DFT results

MgIn2Te4 [R-3m]
functional: the study of doping limits (r2SCAN+rVV10, against HSE06's band edges)
p-type pinning energy relative to the VBM: 0.44 eV
upper limit of the Fermi level under n-type doping, measured down from the CBM: -0.02 eV

Ba₃CaO₄ (barium calcium oxide) [R3̄m]
functional: the study of doping limits (r2SCAN, against HSE06's band edges)
p-type pinning energy relative to the VBM: 0.47 eV
upper limit of the Fermi level under n-type doping, measured down from the CBM: -0.54 eV

Cd3SnAsPSe2 [Pmm2]
functional: the study of doping limits (r2SCAN, against HSE06's band edges)
p-type pinning energy relative to the VBM: 0.05 eV
upper limit of the Fermi level under n-type doping, measured down from the CBM: -0.63 eV

GeF₄ [Cmce]
functional: the study of doping limits (r2SCAN+rVV10, against HSE06's band edges)
p-type pinning energy relative to the VBM: 0.33 eV

willemite (Zn₂SiO₄)
functional: the study of doping limits (r2SCAN, against HSE06's band edges)
p-type pinning energy relative to the VBM: 1.06 eV

CuSc3SiS7 [P63]
functional: the study of doping limits (r2SCAN, against HSE06's band edges)
p-type pinning energy relative to the VBM: 0.80 eV
upper limit of the Fermi level under n-type doping, measured down from the CBM: 0.85 eV
lower of the n-type and p-type doping limits: 0.80 eV

Sn₃O₄ (tin oxide) [Pbcn]
functional: the study of doping limits (r2SCAN+rVV10, against HSE06's band edges)
p-type pinning energy relative to the VBM: 0.21 eV
upper limit of the Fermi level under n-type doping, measured down from the CBM: -0.29 eV
lower of the n-type and p-type doping limits: -0.29 eV

Ge₅Nb₁₂SiTe₂₄ [P1̄]
functional: the study of doping limits (r2SCAN+rVV10, against HSE06's band edges)
p-type pinning energy relative to the VBM: -1.10 eV
upper limit of the Fermi level under n-type doping, measured down from the CBM: -0.62 eV